Computed values

Calculations on the Σ65 (11 3 0)[001] symmetric tilt grain boundary in bcc Ta with DFT-PBEsol (remark: the same calculation in r2SCAN missed its lab check) yield a grain-boundary energy, γ_GB of 1.532 J/m2.

With r2SCAN+rVV10, we obtain for rutile TiO2 with 1 Ba for Ti and 2 Ta for Ti in 16 formula units (lowest arrangement found, stress-free, space group P1, the ideal rutile cell's axes a ≤ b) (remark: not checked against measurements; the rutile cell is partly reconstructed; the rutile cell can't hold a distortion that may lower it) a cell parameter a of 4.663 Å, a unit-cell dimension b of 4.694 Å, a c-axis lattice constant of 3.044 Å, a V_cell/Z of 33.29 Å^3 and a max. cell-angle deviation from 90° of 1.8 deg.